Formula & Symmetry & Method & Remark & Hole mass (harmonic mean over directions) [m_e] \\
\hline
Cs2PbGeI6 & No. 123 & DFT-LDA & - & 0.105 \\
h-WO3 & No. 191 & RPBE & doubtful & 1.867 \\
Cd2Zn2Se3Te & Pm & vdW-DF & - & 0.180 \\
Zn2SSe & No. 156 & r2SCAN meta-GGA & - & 0.430 \\